Simulation summary

According to PBEsol, C1 Cr2 Rh2(10$\bar{1}$1) surface (R$\bar{3}$m, no. 166) (9.3 Å thin film) has a net magnetization of 0.1 μB per atom. According to vdW-DF2, the (10-10) surface of Y6FeSn2 (P-62m) (20.9 Å film) has a net magnetization of 0.0 μB per atom. According to HSE06, a (10$\bar{1}$0)-oriented film of Mo1 Ta2 W9 (approximately 8 Å thick, {211} in cubic notation, with cobalt replacing the outermost tungsten) has a net magnetization of 0.4 μB per atom. At the PBEsol level, Mn1 Nb1 Ru3 Ta1 (I4/mmm, no. 139) shows a net magnetization of 0.7 μB per atom. At the r2SCAN+D3(BJ)-ATM level, Ba2 O2 Ru1 Se2(010) surface (C2/m, no. 12) (6.0 Å thin film) shows a net magnetization of 0.2 μB per atom. At the HSE06 level, Co1 Ni1 Pt2(10$\bar{1}$0) surface (R$\bar{3}$m, no. 166) (7.7 Å thin film) shows a net magnetization of 1.0 μB per atom. According to r2SCAN, Fe1 Ir1 Rh1 Sc1(110) surface (F$\bar{4}$3m, no. 216) (4.4 Å thin film) has a net magnetization of 1.1 μB per atom. According to r2SCAN+rVV10, Cl6 Ge1 K1 V1(11$\bar{2}$0) surface (P312, no. 149) (6.5 Å thin film) has a net magnetization of 0.2 μB per atom. At the HSE06 level, C3 Cr1 Ta1 Zr1 (Imm2, no. 44) shows a net magnetization of 0.5 μB per atom. At the PBEsol level, Co2 Ge2 Tm1(100) surface (I4/mmm, no. 139) (3.9 Å thin film) shows a net magnetization of 0.5 μB per atom. At the r2SCAN level, μ-Ta$_6$Fe$_7$(10$\bar{1}$1) surface (4.1 Å thin film) shows a net magnetization of 1.3 μB per atom. According to r2SCAN, Fe2 Pd1 Pt1(110) surface (P4/mmm, no. 123) (7.6 Å thin film) has a net magnetization of 1.8 μB per atom. At the MS0 level, a (001) film of NiAu (about 14 Å thick, with Pd for the outermost Au) shows a net magnetization of 0.5 μB per atom. According to r2SCAN, Ca2 Cr1 Nb1 O6(010) surface (P2$_1$/c, no. 14) (11.0 Å thin film) (remark: not the ground state) has a net magnetization of 0.3 μB per atom. According to PBEsol, MnNiP (P4/nmm) has a net magnetization of 0.7 μB per atom. At the r2SCAN+rVV10 level, a 2D form of Fe2 Ni1 Te2 (Ibam, no. 72) (2 layers thick) shows a net magnetization of 1.4 μB per atom.